Simulation summary

GGA-PBEsol gives Ce3Pt4Ge2Si2 (space group Immm) a largest spin moment on one atom of 0.394 μB.
r²SCAN predicts that Mg5NiO6 (space group C2/m) has a largest spin moment on one atom of 1.642 μB.
LDA gives MoOCl3 (space group P21/c) a largest spin moment on one atom of 0.777 μB.
HSE12s predicts that rhombohedral manganese platinum fluoride MnPtF6 (space group R-3) (remark: not the ground state) has a largest spin moment on one atom of 4.638 μB.
HISS predicts that a (1 0 0)-oriented surface of orthorhombic GdCrO3 (11.0 Å thick) (remark: not the ground state) has a largest spin moment on one atom of 6.938 μB.
GGA-PBEsol gives a (1 0 0)-oriented surface of monoclinic barium copper cobalt fluoride BaCuCoF6 (space group C2) (8.4 Å thick) a largest spin moment on one atom of 2.684 μB.
HSE03 predicts that triclinic calcium copper fluoride CaCuF5 (space group P-1) (remark: not the ground state) has a largest spin moment on one atom of 1.337 μB.
LAK gives trigonal potassium silver ruthenium chloride KAgRuCl6 (space group P312) a largest spin moment on one atom of 1.323 μB.